Computed values

## Ta(NtBu)(NEt2)3 adsorbed on bare cubic TaN(100), distorted, molecular adsorption, coverage 0.43 nm⁻²
r²SCAN+rVV10 results
remark: the thin slab distorts; the surface is metastable, as it has a lower form
E_def(surface): 1.33 eV
adsorbate strain energy (distortion/interaction analysis): 5.37 eV
adsorbate-surface interaction energy relative to the deformed fragments: -10.57 eV
adsorption energy contribution from nonlocal vdW correlation: -1.87 eV

## amorphous InGaZnO4 (cooled at 3 K/ps), Zn atom (bonded to 3 O; to 4 O without the defect; 3.18 Å from the defect) at interstitial H (charge -1; as a hydroxyl; nearest metals In at 2.5 Å, In at 2.5 Å, In at 2.7 Å, Zn at 2.8 Å and Zn at 2.8 Å)
DFT-r2SCAN results
remark: not checked against measurements; a learned potential made the glass; it may ionize in a larger cell; metals trap two of the electrons, and in HSE06 such forms are almost never as stable as charge +1; includes a lasting rearrangement of the glass; without the cell's charged background, about 0.2 eV higher per unit of positive charge; with the core hole its sign may differ
initial-state Zn 1s binding energy relative to the average for zinc in the defect-free film: -0.07 eV
change in the atom's initial-state Zn 1s binding energy on introducing the defect: -0.04 eV